Relaxed structures from a DFT study of these cases:
- a Si vacancy with added 4 H near the interface of SiO2 on the polar faces of 4H-SiC
- a Si vacancy near the interface of SiO2 on the polar faces of 4H-SiC

They can include metastable forms and reference structures, such as a clean host or a free molecule. Learned potentials proposed many of the starting structures, and made any amorphous part.

A periodic cell (C91H12O63Si119, charge +1, net moment 1 μB), relaxed in r2SCAN:
285
Lattice="11.0972 0 0 -0.4268 11.089 0 -0.8096 0.6209 25.9901" pbc="T T T"
C 4.063 4.631 0.506
C 4.933 1.631 0.648
C 3.177 7.621 0.632
C 7.965 1.037 0.731
C 0.972 5.294 0.72
C 6.164 6.858 0.701
C 8.281 9.022 0.701
C 10.854 0.106 0.76
C 1.888 2.378 0.756
C 10.015 3.045 0.782
C 7.034 3.883 0.776
C 9.188 6.059 0.808
C 0.188 8.284 0.801
C 5.307 9.811 0.781
C 2.321 10.556 0.755
Si 3.627 2.895 1.232
Si 2.758 5.852 1.17
Si 6.595 2.17 1.346
Si 5.739 5.126 1.293
Si 4.882 8.082 1.334
Si 1.901 8.816 1.341
Si 7.035 10.317 1.266
Si 1.462 0.656 1.375
Si 0.605 3.572 1.381
Si 8.738 4.31 1.388
Si -0.222 6.586 1.435
Si 7.855 7.321 1.352
Si 9.985 9.496 1.375
Si 4.035 11.039 1.359
Si 9.636 1.359 1.493
C 2.751 5.836 3.126
C 6.597 2.143 3.234
C 3.621 2.891 3.162
C 5.73 5.104 3.195
C 7.879 7.312 3.234
C 4.881 8.066 3.218
C 1.907 8.8 3.232
C 7.037 10.305 3.19
C 4.037 11.029 3.24
C 1.471 0.662 3.258
C 9.604 1.381 3.329
C 0.62 3.602 3.261
C 8.737 4.349 3.261
C -0.219 6.565 3.287
C 10.003 9.514 3.258
Si 5.309 3.381 3.842
Si 2.341 4.119 3.821
Si 4.449 6.335 3.824
Si 6.592 8.566 3.839
Si 6.171 0.422 3.862
Si 3.185 1.172 3.857
Si 0.211 1.889 3.92
Si 8.299 2.626 3.89
Si 10.445 4.837 3.891
Si 7.439 5.588 3.856
Si 1.499 7.068 3.852
Si 9.582 7.8 3.891
Si 3.608 9.302 3.867
Si 0.62 10.022 3.881
Si 8.727 10.745 3.899
C 5.314 3.373 5.744
C 2.344 4.116 5.734
C 7.443 5.588 5.748
C 4.454 6.335 5.729
C 1.494 7.066 5.748
C 6.591 8.557 5.739
C 6.171 0.408 5.756
C 3.185 1.164 5.761
C 0.202 1.889 5.795
C 8.298 2.623 5.771
C 10.444 4.841 5.771
C 9.586 7.799 5.773
C 3.608 9.296 5.762
C 0.621 10.022 5.776
C 8.725 10.746 5.781
Si 1.483 0.66 6.409
Si 9.582 1.387 6.39
Si 6.587 2.129 6.382
Si 3.614 2.883 6.39
Si 0.642 3.619 6.385
Si 8.73 4.352 6.377
Si 5.731 5.102 6.366
Si 2.764 5.834 6.384
Si -0.214 6.569 6.377
Si 7.867 7.318 6.371
Si 4.886 8.058 6.377
Si 1.907 8.79 6.393
Si 10.011 9.523 6.406
Si 7.017 10.269 6.403
Si 4.038 11.017 6.396
C 5.726 5.106 8.249
C 7.861 7.325 8.247
C 1.478 0.663 8.299
C 9.578 1.384 8.263
C 6.58 2.122 8.264
C 3.613 2.879 8.29
C 0.645 3.62 8.263
C 8.731 4.35 8.254
C 2.757 5.833 8.28
C -0.213 6.575 8.252
C 4.883 8.058 8.272
C 1.901 8.792 8.282
C 10.007 9.528 8.291
C 7.014 10.274 8.295
C 4.033 11.015 8.293
Si 6.993 3.852 8.848
Si 9.165 6.104 8.84
Si 7.876 0.914 8.925
Si 1.911 2.392 8.936
Si 10.042 3.097 8.861
Si 4.034 4.601 8.927
Si 1.053 5.337 8.92
Si 6.164 6.825 8.902
Si 3.181 7.557 8.92
Si 0.195 8.292 8.915
Si 8.295 9.037 8.923
Si 5.309 9.778 8.934
Si 2.331 10.514 8.928
Si -0.664 11.256 8.923
Si 4.883 1.644 8.951
C 10.057 3.082 10.72
C 6.983 3.846 10.698
C 9.161 6.108 10.687
C 7.879 0.926 10.829
C 1.908 2.4 10.841
C 4.036 4.603 10.833
C 1.048 5.332 10.827
C 6.16 6.827 10.799
C 3.173 7.558 10.815
C 0.183 8.287 10.805
C 8.287 9.036 10.822
C 5.306 9.78 10.838
C 2.324 10.516 10.816
C -0.671 11.263 10.814
C 4.879 1.645 10.879
Si 8.731 4.344 11.12
Si 1.468 0.668 11.431
Si 5.767 5.093 11.41
Si -0.261 6.551 11.422
Si 7.878 7.283 11.415
Si 1.882 8.793 11.437
Si 10.002 9.534 11.427
Si 9.587 1.419 11.476
Si 6.603 2.166 11.468
Si 3.598 2.897 11.52
Si 0.604 3.614 11.476
Si 2.756 5.836 11.467
Si 4.873 8.054 11.461
Si 7.017 10.289 11.455
Si 4.017 10.994 11.5
C 8.76 4.287 12.841
C 1.474 0.667 13.286
C 5.819 5.081 13.287
C -0.271 6.513 13.324
C 7.995 7.142 13.291
C 1.84 8.791 13.312
C 9.999 9.543 13.297
C 7.045 10.428 13.324
C 6.613 2.195 13.399
C 0.573 3.612 13.425
C 2.771 5.834 13.367
C 4.75 8.016 13.351
C 4.013 10.977 13.421
C 9.604 1.442 13.452
C 3.582 2.914 13.481
H 6.835 9.452 13.747
Si 7.657 5.373 13.824
H 7.233 7.74 13.774
H 5.69 8.332 13.791
Si 8.368 2.848 13.909
Si 10.203 4.769 13.876
Si 4.527 6.28 13.937
Si 1.422 7.055 13.921
Si 9.612 7.792 13.893
Si 0.596 10.04 13.914
Si 6.152 0.471 13.987
Si 3.158 1.142 13.986
Si 0.233 1.871 14.018
Si 5.344 3.423 13.984
Si 3.501 9.216 14.047
Si 8.744 10.786 13.972
Si 2.242 4.186 14.067
C 8.731 4.363 15.17
H 1.279 7.134 15.369
O 9.556 7.935 15.521
O 6.064 0.428 15.608
O 2.959 1.018 15.617
O 5.516 3.631 15.613
O 4.782 6.168 15.564
O 0.662 10.212 15.56
O 8.748 10.515 15.602
O 0.439 1.663 15.677
O 1.994 4.489 15.681
O 3.343 8.953 15.676
O 7.087 8.484 15.962
H 6.377 9.091 16.196
Si 1.533 0.543 16.253
H 8.706 4.408 16.256
Si 8.606 9.026 16.258
Si 5.19 4.925 16.539
H 10.412 1.79 17.117
Si 2.408 5.138 17.121
O 2.473 6.756 17.125
Si 3.104 8.254 17.144
Si 6.22 0.786 17.167
O 7.452 1.812 17.331
O 3.886 4.565 17.426
O 6.282 5.295 17.664
O 4.884 1.488 17.763
O 4.582 8.211 17.804
O 8.992 9.018 17.811
O 6.079 10.426 17.867
O 1.228 11.503 17.852
O 10.017 1.546 17.966
O 2.114 9.111 18.095
O 1.505 4.588 18.345
Si 8.613 2.176 18.403
O 8.732 3.797 18.536
O 8.99 6.507 18.722
Si 5.615 9.088 18.68
Si 8.482 8.027 18.987
O 6.865 8.139 19.037
Si 1.494 10.33 18.97
Si 4.564 2.24 19.171
O 2.999 2.611 19.311
Si 5.895 5.064 19.264
O 5.494 3.51 19.44
Si 8.718 5.104 19.5
Si 1.885 3.714 19.673
H 4.846 5.969 19.726
O 0.091 10.024 19.697
O 8.165 1.463 19.789
O 4.893 9.568 20.022
O 7.24 5.267 20.142
O 0.53 3.01 20.215
O 2.533 10.679 20.184
O 4.996 1.176 20.302
O 9.088 8.576 20.368
O 9.808 4.889 20.666
Si 4.079 10.782 20.692
O 2.437 4.672 20.891
Si -0.977 9.713 20.869
Si 8.678 1.183 21.292
Si -0.513 3.62 21.311
O 9.27 11.01 21.334
O 9.521 2.498 21.744
O 1.057 6.723 21.765
O -0.196 9.069 22.136
O 7.362 0.942 22.228
Si 1.653 5.27 22.183
O 4.523 10.688 22.247
O 0.414 4.24 22.514
Si 0.204 7.655 22.777
Si 5.636 11.535 23.082
O 9.968 6.811 23.209
O 2.537 5.532 23.517
O 5.241 1.582 23.855
O 8.834 4.462 24.102
O 1.145 7.902 24.08
O 4.097 3.701 24.224
O 9.772 2.031 24.32
O 5.091 5.983 24.319
O 3.945 8.177 24.274
O 6.689 8.24 24.283
O 2.394 10.108 24.336
O 8.717 10.369 24.335
O 6.168 10.652 24.317
O 0.005 11.236 24.333
O 2.629 1.577 24.365
Si 9.593 5.879 24.463
Si 3.682 5.18 24.606
Si 4.077 2.206 24.751
Si 5.33 7.508 24.819
Si 2.45 8.555 24.771
Si 7.324 9.667 24.834
Si 1.506 11.313 24.898
Si 9.638 11.622 24.883
Si 8.803 3.12 25.042
O 7.453 2.135 25.328
O -0.095 5.666 25.29
O 8.557 6.765 25.359
H 0.997 3.01 25.65
H 6.256 4.491 25.671
H -0.64 8.857 25.695
H 4.465 10.44 25.678

A periodic cell (C91H12O63Si119, charge +2, net moment 2 μB), relaxed in r2SCAN:
285
Lattice="11.0972 0 0 -0.4268 11.089 0 -0.8096 0.6209 25.9901" pbc="T T T"
C 4.052 4.622 0.497
C 4.921 1.619 0.634
C 3.161 7.614 0.623
C 10.837 0.101 0.75
C 7.945 1.029 0.727
C 1.873 2.37 0.747
C 0.96 5.289 0.718
C 6.147 6.852 0.694
C 8.265 9.016 0.695
C 2.304 10.547 0.744
C 9.999 3.039 0.769
C 7.019 3.878 0.771
C 9.169 6.054 0.807
C 0.17 8.277 0.793
C 5.291 9.803 0.772
Si 3.613 2.884 1.222
Si 2.742 5.841 1.16
Si 6.582 2.163 1.34
Si 5.728 5.119 1.29
Si 7.841 7.309 1.346
Si 4.866 8.074 1.327
Si 1.882 8.807 1.333
Si 7.019 10.31 1.262
Si 1.446 0.65 1.367
Si 0.592 3.566 1.371
Si 8.723 4.305 1.382
Si -0.238 6.573 1.425
Si 9.971 9.488 1.368
Si 4.02 11.029 1.351
Si 9.618 1.353 1.483
C 2.735 5.832 3.117
C 1.452 0.657 3.25
C 6.577 2.14 3.229
C 3.604 2.887 3.153
C 5.713 5.101 3.19
C 7.86 7.308 3.229
C 4.863 8.061 3.212
C 1.889 8.795 3.224
C 7.017 10.301 3.184
C 4.018 11.025 3.232
C 9.585 1.377 3.32
C 0.602 3.598 3.252
C 8.72 4.345 3.256
C -0.238 6.561 3.281
C 9.984 9.511 3.251
Si 3.167 1.168 3.844
Si 5.292 3.376 3.832
Si 2.324 4.114 3.808
Si 7.422 5.583 3.846
Si 4.432 6.33 3.814
Si 1.48 7.062 3.84
Si 6.575 8.56 3.828
Si 6.154 0.418 3.85
Si 0.193 1.885 3.908
Si 8.281 2.621 3.88
Si 10.429 4.833 3.881
Si 9.566 7.794 3.879
Si 3.59 9.296 3.854
Si 0.602 10.016 3.869
Si 8.709 10.74 3.887
C 6.15 0.408 5.749
C 5.293 3.372 5.738
C 2.323 4.116 5.727
C 7.423 5.586 5.743
C 4.435 6.334 5.723
C 1.474 7.065 5.743
C 6.571 8.556 5.732
C 3.163 1.164 5.754
C 0.181 1.889 5.789
C 8.278 2.622 5.766
C 10.424 4.84 5.767
C 9.566 7.798 5.768
C 3.587 9.295 5.754
C 0.601 10.021 5.77
C 8.705 10.746 5.774
Si 1.461 0.66 6.393
Si 9.56 1.386 6.376
Si 6.565 2.129 6.366
Si 3.592 2.885 6.374
Si 0.621 3.62 6.371
Si 8.708 4.352 6.364
Si 5.709 5.102 6.351
Si 2.743 5.835 6.369
Si -0.235 6.57 6.362
Si 7.845 7.319 6.355
Si 4.864 8.059 6.361
Si 1.887 8.791 6.379
Si 9.99 9.523 6.39
Si 6.995 10.269 6.385
Si 4.015 11.018 6.378
C 5.705 5.106 8.245
C 7.84 7.326 8.24
C 1.455 0.664 8.295
C 9.557 1.385 8.259
C 6.558 2.123 8.258
C 3.59 2.881 8.286
C 0.623 3.622 8.262
C 8.709 4.35 8.252
C 2.738 5.835 8.277
C -0.234 6.575 8.25
C 4.863 8.059 8.263
C 1.882 8.793 8.279
C 9.987 9.529 8.286
C 6.992 10.274 8.285
C 4.009 11.017 8.284
Si 10.017 3.101 8.843
Si 6.97 3.854 8.832
Si 9.14 6.107 8.821
Si 7.85 0.914 8.901
Si 4.86 1.647 8.927
Si 1.888 2.394 8.915
Si 4.011 4.605 8.907
Si 1.034 5.342 8.901
Si 6.14 6.828 8.882
Si 3.164 7.561 8.906
Si 0.174 8.296 8.894
Si 8.27 9.039 8.899
Si 5.283 9.78 8.911
Si 2.308 10.518 8.909
Si -0.687 11.258 8.902
C 10.029 3.09 10.719
C 6.961 3.847 10.696
C 9.138 6.111 10.68
C 7.851 0.924 10.82
C 1.883 2.401 10.841
C 4.014 4.607 10.833
C 1.034 5.338 10.834
C 6.136 6.829 10.789
C 3.165 7.567 10.813
C 0.164 8.291 10.802
C 8.265 9.039 10.81
C 5.279 9.788 10.819
C 2.299 10.522 10.815
C -0.694 11.266 10.817
C 4.855 1.65 10.871
Si 8.707 4.35 11.103
Si 1.446 0.668 11.411
Si 9.554 1.418 11.435
Si 6.58 2.161 11.444
Si 0.584 3.617 11.443
Si 5.748 5.095 11.378
Si 2.75 5.85 11.45
Si -0.281 6.553 11.385
Si 7.84 7.297 11.395
Si 1.873 8.793 11.413
Si 9.979 9.533 11.39
Si 6.981 10.269 11.437
Si 3.579 2.897 11.489
Si 4.882 8.072 11.475
Si 3.998 10.998 11.472
C 8.725 4.304 12.837
C 1.44 0.674 13.306
C 5.792 5.082 13.289
C -0.288 6.52 13.32
C 7.98 7.14 13.26
C 4.816 8.066 13.345
C 1.843 8.801 13.303
C 9.982 9.548 13.303
C 7.007 10.447 13.28
C 6.583 2.19 13.399
C 0.549 3.623 13.434
C 2.779 5.854 13.402
C 3.979 10.992 13.411
C 9.556 1.439 13.459
C 3.555 2.917 13.48
Si 7.614 5.405 13.809
Si 4.572 6.362 13.828
Si 9.573 7.805 13.765
Si 0.183 1.878 13.934
Si 8.321 2.858 13.892
Si 10.173 4.777 13.854
Si 1.417 7.079 13.904
Si 0.595 10.031 13.893
Si 8.68 10.758 13.925
Si 6.119 0.434 13.969
Si 3.139 1.149 13.969
Si 5.312 3.418 13.952
Si 3.551 9.218 14.005
Si 2.238 4.188 14.05
H 6.648 8.536 15.012
C 8.698 4.393 15.17
H 1.219 7.155 15.354
O 9.566 7.96 15.545
O 6.036 0.43 15.598
O 2.919 1.037 15.623
O 5.483 3.654 15.601
O 4.988 6.249 15.639
O 0.638 10.179 15.565
O 8.695 10.491 15.585
O 0.383 1.619 15.736
O 1.991 4.457 15.685
O 3.297 8.951 15.65
O 6.978 8.424 15.931
H 5.192 7.092 16.111
H 9.769 7.179 16.086
Si 1.566 0.459 16.272
H 8.671 4.422 16.259
Si 8.421 9.071 16.26
H -0.338 1.778 16.456
Si 5.24 4.851 16.619
Si 6.248 0.764 17.14
Si 2.388 5.136 17.102
O 2.453 6.754 17.079
Si 3.054 8.267 17.104
O 7.554 1.73 17.264
O 3.884 4.614 17.43
O 4.965 1.555 17.745
O 6.299 5.251 17.748
O 4.575 8.156 17.689
O 10.098 1.75 17.833
O 8.861 8.953 17.777
O 6.082 10.428 17.888
O 1.182 11.477 17.876
O 2.105 9.107 18.103
O 1.494 4.582 18.327
Si 8.603 2.188 18.391
H -0.296 1.935 18.48
O 8.67 3.795 18.565
Si 5.561 9.069 18.611
O 8.941 6.491 18.71
Si 8.389 7.995 19.011
O 6.778 8.088 19.02
Si 1.456 10.292 19.009
Si 4.566 2.219 19.177
O 2.995 2.599 19.248
Si 5.886 5.046 19.364
O 5.475 3.497 19.515
Si 8.703 5.098 19.538
O 8.226 1.396 19.738
Si 1.893 3.704 19.654
O 0.02 9.981 19.659
H 4.837 5.966 19.785
O 4.744 9.502 19.911
O 0.505 2.973 20.128
O 7.243 5.269 20.214
O 2.459 10.661 20.23
O 4.953 1.111 20.265
O 9.012 8.575 20.356
O 9.845 4.878 20.637
Si 4.035 10.725 20.687
O 2.437 4.635 20.87
Si 10.086 9.67 20.883
Si 8.665 1.15 21.29
Si -0.505 3.59 21.293
O 9.269 10.987 21.332
O 9.508 2.481 21.683
O 1.041 6.668 21.75
O -0.205 9.004 22.099
O 7.327 0.927 22.169
Si 1.665 5.234 22.187
O 4.556 10.61 22.202
O 0.447 4.163 22.474
Si 0.199 7.601 22.783
Si 5.619 11.505 23.07
O 9.957 6.769 23.192
O 2.543 5.495 23.503
O 5.186 1.549 23.786
O 8.827 4.441 24.076
O 1.152 7.874 24.056
O 4.114 3.687 24.212
O 9.726 2.009 24.287
O 5.08 5.982 24.302
O 3.932 8.176 24.261
O 6.666 8.242 24.266
O 2.362 10.098 24.312
O 8.707 10.353 24.318
O 6.173 10.656 24.301
O -0.013 11.239 24.312
O 2.611 1.571 24.35
Si 9.57 5.86 24.473
Si 3.688 5.161 24.615
Si 4.063 2.191 24.741
Si 5.316 7.504 24.819
Si 2.441 8.55 24.771
Si 7.316 9.655 24.837
Si 1.485 11.308 24.893
Si 9.62 11.613 24.879
Si 8.776 3.107 25.035
O 7.416 2.136 25.314
O -0.109 5.655 25.276
O 8.523 6.745 25.344
H 0.981 3.001 25.642
H 6.243 4.487 25.666
H -0.661 8.853 25.687
H 4.447 10.432 25.67

A periodic cell (C91H12O63Si119, charge +2, net moment 2 μB), relaxed in r2SCAN:
285
Lattice="11.0972 0 0 -0.4268 11.089 0 -0.8096 0.6209 25.9901" pbc="T T T"
C 4.046 4.617 0.496
C 4.918 1.615 0.633
C 3.157 7.61 0.626
C 10.833 0.097 0.749
C 7.941 1.025 0.727
C 1.869 2.365 0.747
C 0.954 5.284 0.717
C 6.143 6.846 0.694
C 8.262 9.01 0.697
C 2.3 10.543 0.744
C 9.995 3.034 0.769
C 7.014 3.873 0.771
C 9.164 6.049 0.809
C 0.167 8.272 0.794
C 5.287 9.797 0.772
Si 3.609 2.879 1.221
Si 2.736 5.836 1.16
Si 6.578 2.159 1.341
Si 5.722 5.114 1.289
Si 7.837 7.304 1.348
Si 4.862 8.068 1.328
Si 1.878 8.802 1.334
Si 7.016 10.305 1.26
Si 1.442 0.645 1.366
Si 0.587 3.561 1.37
Si 8.718 4.3 1.382
Si -0.243 6.568 1.425
Si 9.968 9.483 1.369
Si 4.016 11.024 1.35
Si 9.614 1.349 1.482
C 2.729 5.826 3.117
C 1.447 0.651 3.25
C 6.572 2.134 3.229
C 3.599 2.881 3.153
C 5.708 5.095 3.19
C 7.855 7.303 3.231
C 4.858 8.056 3.212
C 1.883 8.789 3.225
C 7.013 10.295 3.184
C 4.013 11.019 3.232
C 9.58 1.371 3.32
C 0.597 3.592 3.252
C 8.714 4.338 3.257
C -0.244 6.555 3.281
C 9.979 9.505 3.252
Si 3.163 1.162 3.844
Si 5.288 3.37 3.832
Si 2.318 4.108 3.807
Si 7.417 5.577 3.847
Si 4.427 6.324 3.814
Si 1.475 7.055 3.839
Si 6.571 8.555 3.829
Si 6.149 0.412 3.85
Si 0.188 1.879 3.907
Si 8.276 2.615 3.88
Si 10.423 4.827 3.881
Si 9.56 7.788 3.879
Si 3.585 9.29 3.854
Si 0.597 10.01 3.869
Si 8.704 10.735 3.887
C 6.145 0.401 5.75
C 5.288 3.365 5.739
C 2.318 4.108 5.726
C 7.418 5.58 5.744
C 4.429 6.327 5.724
C 1.468 7.057 5.742
C 6.566 8.549 5.733
C 3.158 1.157 5.754
C 0.175 1.881 5.788
C 8.272 2.615 5.767
C 10.418 4.833 5.766
C 9.56 7.792 5.768
C 3.582 9.288 5.755
C 0.595 10.014 5.77
C 8.699 10.739 5.774
Si 1.455 0.653 6.391
Si 9.553 1.379 6.377
Si 6.56 2.122 6.368
Si 3.587 2.877 6.373
Si 0.614 3.612 6.369
Si 8.702 4.345 6.364
Si 5.704 5.095 6.352
Si 2.737 5.827 6.367
Si -0.242 6.563 6.362
Si 7.84 7.312 6.357
Si 4.86 8.051 6.361
Si 1.881 8.783 6.376
Si 9.983 9.516 6.39
Si 6.99 10.262 6.386
Si 4.011 11.01 6.378
C 5.7 5.098 8.246
C -0.241 6.567 8.249
C 7.835 7.319 8.243
C 1.449 0.657 8.293
C 9.549 1.377 8.26
C 6.554 2.114 8.261
C 3.585 2.873 8.285
C 0.615 3.613 8.26
C 8.703 4.343 8.253
C 2.731 5.826 8.274
C 4.858 8.05 8.265
C 1.875 8.785 8.276
C 9.979 9.521 8.288
C 6.987 10.266 8.287
C 4.005 11.008 8.286
Si 10.009 3.092 8.844
Si 6.964 3.844 8.834
Si 9.133 6.099 8.823
Si 7.844 0.902 8.911
Si 4.855 1.64 8.925
Si 1.882 2.387 8.912
Si 4.006 4.598 8.908
Si 1.026 5.333 8.898
Si 6.137 6.818 8.884
Si 3.155 7.551 8.898
Si 0.167 8.287 8.892
Si 8.262 9.033 8.906
Si 5.282 9.772 8.913
Si 2.301 10.509 8.903
Si -0.695 11.251 8.9
C 10.02 3.079 10.72
C 6.954 3.837 10.698
C 9.13 6.103 10.682
C 7.843 0.903 10.832
C 1.877 2.395 10.838
C 4.009 4.601 10.832
C 1.025 5.328 10.825
C 6.133 6.817 10.793
C 3.15 7.553 10.803
C 0.156 8.283 10.799
C 8.255 9.032 10.821
C 5.276 9.774 10.824
C 2.29 10.513 10.81
C -0.702 11.259 10.813
C 4.85 1.641 10.871
Si 8.7 4.341 11.107
Si 1.437 0.663 11.396
Si 9.545 1.408 11.44
Si 6.578 2.151 11.442
Si 0.574 3.61 11.44
Si 5.742 5.084 11.392
Si -0.288 6.543 11.382
Si 7.837 7.29 11.404
Si 4.865 8.052 11.448
Si 1.864 8.782 11.404
Si 9.971 9.526 11.388
Si 3.991 10.984 11.449
Si 3.574 2.894 11.484
Si 2.737 5.838 11.451
Si 6.972 10.252 11.488
C 8.717 4.297 12.839
C 1.431 0.667 13.298
C 5.79 5.066 13.286
C -0.293 6.511 13.313
C 7.988 7.125 13.275
C 4.721 8.01 13.311
C 1.831 8.793 13.298
C 9.972 9.546 13.293
C 6.578 2.174 13.416
C 0.54 3.616 13.429
C 2.76 5.847 13.38
C 6.979 10.347 13.352
C 3.971 10.981 13.396
C 9.552 1.424 13.468
C 3.548 2.914 13.477
Si 7.603 5.39 13.828
Si 9.576 7.8 13.77
Si 6.131 0.41 13.871
Si 3.123 1.15 13.912
Si 0.176 1.875 13.925
Si 8.325 2.851 13.898
Si 10.162 4.771 13.861
Si 4.556 6.302 13.936
Si 1.409 7.063 13.889
Si 0.579 10.025 13.873
Si 8.651 10.742 13.931
Si 5.313 3.415 13.977
Si 2.224 4.191 14.047
Si 3.524 9.206 14.012
H 6.668 8.543 15.093
C 8.695 4.37 15.171
H 1.202 7.174 15.348
O 2.992 0.955 15.6
O 5.478 3.61 15.622
O 4.791 6.17 15.575
O 9.602 7.933 15.551
O 0.635 10.159 15.555
O 8.707 10.503 15.6
O 5.735 0.529 15.671
H 4.743 0.583 15.742
O 0.447 1.612 15.734
O 1.975 4.456 15.677
O 3.32 8.989 15.664
H -0.614 7.889 15.964
O 7.061 8.38 15.971
Si 1.598 0.425 16.264
H 8.672 4.417 16.257
Si 8.479 9.062 16.27
H -0.263 1.785 16.458
Si 5.179 4.918 16.538
Si 2.399 5.129 17.095
O 2.452 6.749 17.075
Si 3.1 8.239 17.103
O 7.594 1.716 17.209
Si 6.286 0.784 17.263
O 3.874 4.572 17.435
O 6.268 5.259 17.682
O 10.131 1.76 17.835
O 4.561 8.205 17.784
O 8.957 8.972 17.782
O 6.176 10.399 17.806
O 4.991 1.502 17.881
O 1.236 11.462 17.863
O 2.083 9.075 18.062
O 1.478 4.588 18.313
Si 8.631 2.194 18.371
H -0.278 1.975 18.491
O 8.665 3.792 18.547
Si 5.626 9.073 18.612
O 8.989 6.485 18.694
Si 8.457 7.99 18.989
O 6.846 8.1 19.001
Si 1.496 10.262 18.994
Si 4.546 2.267 19.269
O 2.969 2.606 19.261
Si 5.867 5.092 19.285
O 5.46 3.544 19.527
Si 8.691 5.109 19.514
Si 1.867 3.723 19.645
O 8.207 1.389 19.701
H 4.825 6.015 19.72
O 0.064 9.999 19.673
O 4.927 9.648 19.923
O 0.479 2.986 20.114
O 7.222 5.306 20.15
O 2.531 10.61 20.193
O 9.071 8.552 20.348
O 4.902 1.202 20.408
O 9.804 4.872 20.642
Si 4.076 10.756 20.716
O 2.413 4.644 20.866
Si -0.985 9.671 20.878
Si 8.653 1.136 21.263
Si -0.531 3.592 21.286
O 9.263 10.981 21.295
O 9.489 2.468 21.662
O 1.025 6.672 21.756
O 7.32 0.904 22.148
O -0.195 9.022 22.115
Si 1.644 5.234 22.187
O 4.551 10.588 22.241
O 0.423 4.162 22.467
Si 0.191 7.608 22.791
Si 5.623 11.501 23.08
O 9.946 6.78 23.198
O 2.527 5.485 23.503
O 5.195 1.554 23.789
O 8.822 4.44 24.075
O 1.145 7.867 24.066
O 4.107 3.684 24.212
O 2.615 1.563 24.348
O 9.717 2.005 24.283
O 5.07 5.979 24.3
O 3.926 8.173 24.264
O 6.658 8.244 24.265
O 2.354 10.092 24.313
O 8.712 10.342 24.319
O 6.186 10.667 24.317
O -0.015 11.245 24.311
Si 9.561 5.86 24.473
Si 3.678 5.158 24.612
Si 4.065 2.188 24.741
Si 5.309 7.501 24.819
Si 2.435 8.546 24.775
Si 7.318 9.649 24.84
Si 1.483 11.305 24.893
Si 9.616 11.61 24.877
Si 8.772 3.105 25.034
O 7.412 2.135 25.315
O -0.118 5.651 25.275
O 8.512 6.742 25.346
H 0.977 2.996 25.641
H 6.237 4.482 25.666
H -0.665 8.849 25.688
H 4.442 10.426 25.669
